Calculated properties

Within HSE06 on r2SCAN+rVV10 geometries, a substrate-free Hf0.5Zr0.5O2 film with a thickness of 8 cation layers, cut parallel to the (101) plane of the polar Pca21 crystal (polar direction c, Hf/Zr/Hf/Zr plane sequence, each surface loses 1 O and gains as many NH per 37 Å² cell) (remark: not checked against measurements; the bare film is only metastable; it may have no barrier to the lower form; sensitive to the arrangement of H; only metastable) is found to have a change in ionisation energy from the bare film (from the bulk band edge, mean of both faces) of -0.49 eV. an M-phase (P21/c) ZrO2 (011) film with 8 layers of metal ions and vacuum on both sides (with 1 × (3 O → 2 N) substitution on each surface per 38 Å² cell) was studied in r2SCAN+rVV10 (remark: not checked against measurements), where its change in ionisation energy from the bare film (from the bulk band edge, mean of both faces) equals -0.97 eV. a free-standing HfO2 slab (parent phase: antipolar orthorhombic Pbca, orientation: (100), cation layers: 6) (indexing cell 10.0 Å × 5.2 Å × 5.0 Å, H2O uptake of 1 per 26 Å² per side) was studied in HSE06 on r2SCAN+rVV10 geometries (remark: not checked against measurements; the bare film is only metastable; sensitive to the arrangement of H), where its change in ionisation energy from the bare film (from the bulk band edge, mean of both faces) equals -0.86 eV.